First-principles data

Within r2SCAN+rVV10, Ge3S2Te4 in No. 156 is found to have a length of lattice vector a of 3.668 Å, a unit-cell edge length c of 19.61 Å, a calculated density of 5.760 g/cc, an average nearest-neighbour interatomic distance of 2.656 Å, a shortest Ge nearest-neighbour distance of 2.490 Å and a longest Ge–X distance (X = first-shell neighbor) of 2.784 Å. Within SevenNet-0 (machine-learned potential), Co2Fe5Pd in Imm2 is found to have a volume of 11.8 A^3/atom. Within hybrid DFT (HSE06), ordered PdTe0.5Se0.5S in No. 1 (+1% biaxial strain in the (001) plane, other dimensions held) is found to have a computed electronic band gap of 1.10 eV. Within MACE-MPA-0+D3(BJ) (machine-learned potential), Cs3SbBr6 in No. 225 is found to have a heat of formation of -1.59 eV per atom. Within MACE-MPA-0 (machine-learned potential), FeRh4In5 in P4/mmm (remark: without LO-TO splitting) is found to have a highest optical phonon frequency at Γ of 175 cm⁻¹. ScAgSe2 in P-3m1 (+0.75% biaxial strain in the (10-10) plane) was studied in DFT (PBEsol), where its orientationally averaged effective hole mass (harmonic average) equals 0.239 m0, its energy difference ΔE with respect to the unstrained lattice equals 0.757 meV atom⁻¹ and its average in-plane normal stress (+ tensile, − compressive) equals 0.870 GPa. Within DFT (PBEsol), Ta2WFe in No. 123 (spins alternating (001) planes) is found to have a density of electronic states g(E) within roughly 0.4 eV on either side of the Fermi level of 0.748 states/eV per atom, a largest single-site spin moment (m_max) of 0.810 μB and a ΔE relative to the FM-initialized calculation of 8.01 meV per Fe atom. Within hybrid DFT (HSE06), Mn3Pt5 in No. 10 (+1% biaxial strain in the (001) plane) is found to have a magnetization M of 0.00 μ_B/atom.